First-principles data

Ag<sub>6</sub>Al in R-3, rhombohedral | EAM (force field) | elastic constant C44 25.91 GPa | Poisson's ratio (Hill average) 0.363 | longitudinal speed of sound in a polycrystal 3.839 km/s | transverse speed of sound in a polycrystal 1.782 km/s | elastic Debye temperature 232.6 K
ZrNb<sub>3</sub>C<sub>3</sub> in R3m, rhombohedral | MACE-MPA-0 (machine-learned potential) (remark: doubtful: the cell is unstable against strain in DFT) | elastic constant C44 13.48 GPa | Poisson's ratio (Hill average) 0.396
Sc6ZnBi2 in P-62m | SevenNet-l3i5 (machine-learned potential) | elastic constant C44 29.32 GPa | Poisson's ratio (Hill average) 0.336 | longitudinal speed of sound in a polycrystal 3.898 km/s | transverse speed of sound in a polycrystal 1.936 km/s | elastic Debye temperature 224.6 K
Mo5Al3 in I4/mcm | EAM (force field) | elastic constant C44 66.99 GPa | Poisson's ratio (Hill average) 0.325 | longitudinal speed of sound in a polycrystal 6.387 km/s | transverse speed of sound in a polycrystal 3.253 km/s | elastic Debye temperature 431.3 K
Fe<sub>13</sub>Co<sub>2</sub>Ir in P4/mmm, tetragonal | PET-OMat-S (machine-learned potential) | elastic constant C44 110.0 GPa | highest zone-centre vibration of the computed cell 305.6 cm⁻¹ | energy of mixing from Fe13Ir3 and Fe13Co3 in the P4/mmm structure 0.973 meV/atom | Poisson's ratio (Hill average) 0.264 | longitudinal speed of sound in a polycrystal 5.493 km/s | transverse speed of sound in a polycrystal 3.110 km/s
MgPt<sub>3</sub>O<sub>8</sub> in R-3m, rhombohedral | MACE-MPA-0+D3(BJ) (machine-learned potential) | elastic constant C44 26.03 GPa | Poisson's ratio (Hill average) 0.272
Zn<sub>4</sub>Al<sub>3</sub> in P6<sub>3</sub>/m, hexagonal | SevenNet-l3i5 (machine-learned potential) | elastic constant C44 9.71 GPa | Poisson's ratio (Hill average) 0.426 | longitudinal speed of sound in a polycrystal 4.138 km/s | transverse speed of sound in a polycrystal 1.488 km/s | elastic Debye temperature 199.3 K
KSrBr<sub>3</sub> in R-3, rhombohedral | MACE-MPA-0 (machine-learned potential) | elastic constant C44 5.30 GPa | Poisson's ratio (Hill average) 0.341
SrLaCu<sub>2</sub>Sb<sub>2</sub> in P-3m1, trigonal | MACE-MPA-0 (machine-learned potential) | elastic constant C44 32.81 GPa | Poisson's ratio (Hill average) 0.244 | longitudinal speed of sound in a polycrystal 3.824 km/s | transverse speed of sound in a polycrystal 2.227 km/s | elastic Debye temperature 249.5 K
AgAuSn in F-43m, cubic | DFT (PBEsol) | elastic constant C44 9.65 GPa | Poisson's ratio (Hill average) 0.463 | longitudinal speed of sound in a polycrystal 3.032 km/s | transverse speed of sound in a polycrystal 0.794 km/s | elastic Debye temperature 96.63 K
CrPt<sub>4</sub> in I4/m, tetragonal | PET-OMat-S (machine-learned potential) | elastic constant C44 107.9 GPa | Poisson's ratio (Hill average) 0.330 | longitudinal speed of sound in a polycrystal 4.151 km/s | transverse speed of sound in a polycrystal 2.093 km/s | elastic Debye temperature 283.0 K
CaRh<sub>2</sub>GaSi in P4/nmm, tetragonal | MACE-MPA-0 (machine-learned potential) | elastic constant C44 37.03 GPa | Poisson's ratio (Hill average) 0.352 | longitudinal speed of sound in a polycrystal 4.910 km/s | transverse speed of sound in a polycrystal 2.345 km/s | elastic Debye temperature 302.3 K
FeCoPt in I4mm, tetragonal | MACE-MPA-0 (machine-learned potential) | elastic constant C44 105.9 GPa | Poisson's ratio (Hill average) 0.315 | longitudinal speed of sound in a polycrystal 4.849 km/s | transverse speed of sound in a polycrystal 2.519 km/s | elastic Debye temperature 355.8 K
Co2Cu2Al in R-3m | MACE-MPA-0 (machine-learned potential) | elastic constant C44 48.48 GPa | Poisson's ratio (Hill average) 0.330 | longitudinal speed of sound in a polycrystal 5.163 km/s | transverse speed of sound in a polycrystal 2.599 km/s | elastic Debye temperature 381.2 K
Sc<sub>2</sub>Zn<sub>2</sub>Sn in P4/mbm, tetragonal | DFT (PBEsol) | elastic constant C44 66.18 GPa | Poisson's ratio (Hill average) 0.233 | longitudinal speed of sound in a polycrystal 5.162 km/s | transverse speed of sound in a polycrystal 3.047 km/s | elastic Debye temperature 376.8 K
Rb<sub>3</sub>Ag<sub>3</sub>As<sub>2</sub> in R-3m, rhombohedral | PET-MAD-S 1.6+D3(BJ) (machine-learned potential) | elastic constant C44 11.26 GPa | highest zone-centre vibration of the computed cell 235.7 cm⁻¹ | Poisson's ratio (Hill average) 0.331 | longitudinal speed of sound in a polycrystal 2.734 km/s | transverse speed of sound in a polycrystal 1.374 km/s | elastic Debye temperature 149.2 K
SrNiSi<sub>2</sub> in R3m, rhombohedral | PET-OMat-S (machine-learned potential) | elastic constant C44 39.47 GPa | Poisson's ratio (Hill average) 0.270 | longitudinal speed of sound in a polycrystal 5.604 km/s | transverse speed of sound in a polycrystal 3.146 km/s | elastic Debye temperature 387.1 K
Hf<sub>3</sub>Zr<sub>3</sub>TiN<sub>7</sub> in I4mm, tetragonal | SevenNet-l3i5 (machine-learned potential) | elastic constant C44 95.99 GPa | Poisson's ratio (Hill average) 0.292
IrPd in Fddd, orthorhombic | PET-OMat-S (machine-learned potential) | elastic constant C44 113.0 GPa | Poisson's ratio (Hill average) 0.325 | longitudinal speed of sound in a polycrystal 4.806 km/s | transverse speed of sound in a polycrystal 2.447 km/s | elastic Debye temperature 333.0 K
MoRh<sub>2</sub>Zn in P4/mmm, tetragonal | PET-OMAD-S (machine-learned potential) | elastic constant C44 138.2 GPa | Poisson's ratio (Hill average) 0.288 | longitudinal speed of sound in a polycrystal 5.709 km/s | transverse speed of sound in a polycrystal 3.117 km/s | elastic Debye temperature 432.1 K
chalcopyrite ZnGeAs<sub>2</sub> | DFT-LDA | elastic constant C44 50.75 GPa | Poisson's ratio (Hill average) 0.264 | longitudinal speed of sound in a polycrystal 4.770 km/s | transverse speed of sound in a polycrystal 2.700 km/s | elastic Debye temperature 317.1 K [measured: transverse speed of sound = 2.73 km/s, Debye temperature = 263 K (from elastic constants)]
Sr3Ni in P6322 | SevenNet-l3i5 (machine-learned potential) | elastic constant C44 7.54 GPa | Poisson's ratio (Hill average) 0.326 | longitudinal speed of sound in a polycrystal 2.866 km/s | transverse speed of sound in a polycrystal 1.455 km/s | elastic Debye temperature 140.2 K
MgSc<sub>2</sub>Se in R-3m, rhombohedral | PET-OMat-S (machine-learned potential) | elastic constant C44 38.98 GPa | Poisson's ratio (Hill average) 0.251 | longitudinal speed of sound in a polycrystal 5.166 km/s | transverse speed of sound in a polycrystal 2.978 km/s | elastic Debye temperature 344.9 K
CoPd<sub>8</sub> in I4/mmm, tetragonal | EAM (force field) | elastic constant C44 80.29 GPa | Poisson's ratio (Hill average) 0.373 | longitudinal speed of sound in a polycrystal 4.856 km/s | transverse speed of sound in a polycrystal 2.186 km/s | elastic Debye temperature 301.9 K
SrInAlS<sub>4</sub> in P4/nbm, tetragonal | PET-OMat-S (machine-learned potential) | elastic constant C44 13.01 GPa | Poisson's ratio (Hill average) 0.274 | longitudinal speed of sound in a polycrystal 4.080 km/s | transverse speed of sound in a polycrystal 2.276 km/s | elastic Debye temperature 254.2 K
V<sub>4</sub>N<sub>2</sub>PAs in P-6m2, hexagonal | PET-OMat-S (machine-learned potential) | elastic constant C44 124.0 GPa | Poisson's ratio (Hill average) 0.318 | longitudinal speed of sound in a polycrystal 7.103 km/s | transverse speed of sound in a polycrystal 3.666 km/s | elastic Debye temperature 541.8 K
SrAc2S2H4 in I4/mmm | PET-MAD-S 1.6+D3(BJ) (machine-learned potential) | elastic constant C44 38.93 GPa | Poisson's ratio (Hill average) 0.209 | longitudinal speed of sound in a polycrystal 4.425 km/s | transverse speed of sound in a polycrystal 2.684 km/s | elastic Debye temperature 332.1 K
Hf7ZrC3N5 in P3m1 | PET-MAD-S 1.6 (machine-learned potential) | elastic constant C44 115.0 GPa | Poisson's ratio (Hill average) 0.227
HgMoIr<sub>2</sub> in P4/mmm, tetragonal | PET-OMat-S (machine-learned potential) | elastic constant C44 64.70 GPa | Poisson's ratio (Hill average) 0.336 | longitudinal speed of sound in a polycrystal 4.202 km/s | transverse speed of sound in a polycrystal 2.090 km/s | elastic Debye temperature 275.5 K
ordered Ga<sub>0.25</sub>Al<sub>0.75</sub>P<sub>0.75</sub>Sb<sub>0.25</sub> in R3m, rhombohedral | MACE-MPA-0 (machine-learned potential) | elastic constant C44 35.72 GPa | Poisson's ratio (Hill average) 0.289 | Vickers hardness (empirical estimate) 6.077 GPa
ZrTi<sub>2</sub>Si<sub>2</sub> in P4/mbm, tetragonal | PET-OMAD-S (machine-learned potential) | elastic constant C44 96.56 GPa | highest zone-centre vibration of the computed cell 433.4 cm⁻¹ | energy of mixing from Ti3Si2 and Zr3Si2 in the P4/mbm structure 52.52 meV/atom | Poisson's ratio (Hill average) 0.210 | longitudinal speed of sound in a polycrystal 7.130 km/s | transverse speed of sound in a polycrystal 4.319 km/s
Zr<sub>3</sub>VIn<sub>2</sub>C<sub>2</sub> in P3m1, trigonal | MACE-MPA-0 (machine-learned potential) | elastic constant C44 64.25 GPa | Poisson's ratio (Hill average) 0.279 | longitudinal speed of sound in a polycrystal 5.608 km/s | transverse speed of sound in a polycrystal 3.107 km/s | elastic Debye temperature 399.4 K